First-principles data

reaction 1.321 NbSi2(s) + NbI5(g) → 0.4643 Nb5Si3(s) + 5/4 SiI4(g) / RPBE//rev-vdW-DF2 (remark: this method missed its lab check, putting depositions too far uphill) / electronic reaction energy: -0.25 eV / reaction free energy with each gas at 1 bar (200 °C): -0.42 eV / reaction free energy with each gas at 1 bar (300 °C): -0.45 eV / reaction free energy with each gas at 1 bar (400 °C): -0.48 eV
amorphous InGaZnO_x (In/Ga/Zn molar ratio 5/1/3), In atom (bonded to 5 O; 3.61 Å from the defect) at interstitial H (charge -1; as H on metal; nearest metals Zn at 1.7 Å, In at 1.9 Å, In at 2.9 Å, Zn at 3.1 Å and In at 3.5 Å) / HSE06 on r2SCAN geometries (remark: such values missed their lab check, which had only other elements; a learned potential made the glass; usually not the lowest form at this charge; includes a lasting rearrangement of the glass; the sign means little, as η is near 1) / quadrupole coupling C_Q of ¹¹⁵In: 74 MHz
amorphous In-Ga-Zn oxide (In:Ga:Zn = 4:2:3), O atom (bonded to 2 In and 1 Ga; to 3 In and 1 Ga without the defect; 2.34 Å from the defect) at an O vacancy (charge +2; the missing O was bonded to 2 In, 1 Ga and 1 Zn; nearest metals Ga at 2.1 Å, In at 2.4 Å, In at 2.5 Å, Zn at 2.7 Å and In at 3.0 Å) / r²SCAN (remark: not checked against measurements; a learned potential made the glass; without the cell's charged background, about 0.2 eV higher per unit of positive charge; with the core hole its sign may differ) / initial-state O 1s binding-energy shift (relative to its element's mean in the defect-free film): 1.06 eV / initial-state O 1s binding-energy shift (relative to the same atom without the defect): 0.75 eV
H-covered Ge(111), reaction GeH2(g) + H* → GeH3* (insertion in a surface bond) at a surface Ge atom, 1.25 nm² cell / r2SCAN+rVV10 / length of the new Ge-Ge bond in the product: 2.43 Å / length of the new Ge-H bond in the product: 1.53 Å
reaction Ir(MeCp)(cod)* → Ir(cyclo[C(CH2)CHCHCHCH])(cod)* + H* on Ir(211), cod: 1,5-cyclooctadiene / rev-vdW-DF2 (remark: this method missed its lab check) / activation barrier from the adsorbed reactant: 0.50 eV / energy of the transition state relative to the gas-phase reactant: -3.87 eV
(001) facet of monoclinic HfO₂ hydroxylated to 7.6 bridging OH sites per nm², band of the bend of OH bonded to two Hf (mixed with the bend of OH bonded to three Hf; the 4th highest in wavenumber of 5 such; one mode per cell) at the reacting site after the step O-H* + HfCl4 → O-HfCl3* + HCl, 1.1 nm² supercell / GGA-PBEsol (remark: not checked against measurements; the product may have lower forms; less sure, as it couples to atoms that were held) / infrared intensity (per cell, field normal to the surface): 33 km/mol
amorphous SiO₂ with 4.1 OH/nm², (cyclopentadienyl)indium adsorbed, 1.45 nm² surface unit cell / optB88-vdW//r2SCAN+rVV10 (remark: not checked against measurements; one patch of a glass that a learned potential made; the reference surface relaxed to a lower form; the slab has a lower form) / molecular adsorption energy (negative if bound): -1.02 eV
amorphous Al₂O₃ with an OH coverage of 7.2 nm⁻², etch step *Al + *OH + HF(g) + NH3(g) → *Al-F + H2O(g) + NH3(g) (HF turning OH into H2O, with NH3 as the proton's relay), surface unit cell of 1.11 nm² / ωB97M-V//r2SCAN+rVV10 (remark: not checked against measurements; one patch of a glass that a learned potential made; the surface is metastable, as it has a lower form) / co-adsorption energy of both molecules before reaction (negative if bound): -1.52 eV / reaction energy (from the separated reactants to the separated products): -0.62 eV / reaction energy (from the separated reactants to the adsorbed products, before desorption): -1.69 eV / desorption energy of both gaseous products: 1.07 eV
hydroxylated wurtzite ZnO(0001) (5.6 bridging OH nm⁻²), reaction OH* + MeSO3H → O3SMe* + H2O (surface group's replacement), surface cell area 1.08 nm² / r2SCAN+rVV10 (remark: the polar slab has an unscreened field; the product isn't quite the equation's) / zero-point correction to the reaction energy (from the separated reactants to the separated products): -0.03 eV
wet chemical oxidation of the Si-Si bond in silicon (cluster model Si(OH)₃-SiH₃) by aqueous HO₂⁻, 1 further explicit water, etchant at 1 mol/L, multistep oxidation / ωB97M-V/SMD//B3LYP-D4 (remark: this method missed its lab check; with so few waters the separated reactants lie too high, so the etchant seems too reactive) / Gibbs energy of the reactant complex relative to the separated reactants (25 °C): -13.6 kJ/mol / Gibbs energy of the first transition state relative to the separated reactants (Si-O forms, 25 °C): 5.3 kJ/mol / Gibbs energy of the intermediate relative to the separated reactants (adduct, 25 °C): -9.9 kJ/mol / Gibbs energy of the second transition state relative to the separated reactants (Si-O forms, Si-Si breaks, O-O breaks and H transfer, 25 °C): 15.1 kJ/mol / Gibbs energy of the product complex relative to the separated reactants (25 °C): -557.1 kJ/mol
wurtzite Al0.75Sc0.25N with Zn on 12.5% of the cation sites and compensating vacancies on 4.17% of the N sites, stress-free, one quasi-random Al30Sc12Zn6N46 cell, uniform polarization reversal through the layered hexagonal structure / HSE06 on r2SCAN+rVV10 geometries (remark: not checked against measurements) / switching barrier: 82.9 meV per formula unit
Si₃₆O₇₅H₆ model of amorphous SiO₂ with a 1:6 OH-to-Si ratio, reaction Si-OH + HCl → Si-Cl + H2O of one molecule with one Si-OH bond, for cleavage of one typical Si–O bond of length 1.62 Å, Si center bound to 4 O, departing O bound to 1 H and 1 Si, Si–O–H angle 122° / r2SCAN+rVV10 (remark: the glass is a bond-switching model) / computed gap of the cell at Γ (before the molecule comes): 6.12 eV / computed gap of the cell at Γ (with the molecule beside it, before it reacts): 6.00 eV / computed gap of the cell at Γ (in the product): 6.22 eV
amorphous InGaZnO4 of low density (4.75 g/cm³), Ga atom (bonded to 4 O; 3.75 Å from the defect) at interstitial H (charge +1; as a hydroxyl; nearest metals Zn at 2.4 Å, In at 2.5 Å, Zn at 2.6 Å, Ga at 3.3 Å and Ga at 3.7 Å) / r²SCAN (remark: such values missed their lab check; a learned potential made the glass) / quadrupole coupling C_Q of ⁷¹Ga: 13.3 MHz / field-gradient asymmetry η: 0.36
[Ni(HS)(H₂O)₅]+ in water, octahedral, triplet; ligand, in any protonation state: sulfide / ωB97M-V/SMD//B3LYP-D4 with no outer waters / HOMO energy: -8.363 eV / LUMO energy (may be a diffuse state): 0.453 eV / continuum solvation energy: -332.2 kJ/mol / dipole moment (about the center of mass): 7.98 D
BaF₂ → BaF + F (gas phase) / PBE0-D3(BJ)//ωB97X-D3(BJ) (remark: not checked against measurements) / bond dissociation energy at 0 K: 5.89 eV
H-covered 4H-SiC(0001̄) with bilayer steps, apart from the reacting sites, reaction SiH2(g) → SiH2* (addition to dangling bonds; the Si atom bridges the two sites) at two neighbouring atoms of a step's edge (bare Si and bare Si), surface cell area 2.62 nm² / r2SCAN+rVV10 / length of the new Si-Si bond in the product (shorter of two): 2.40 Å / length of the new Si-Si bond in the product (longer of two): 2.41 Å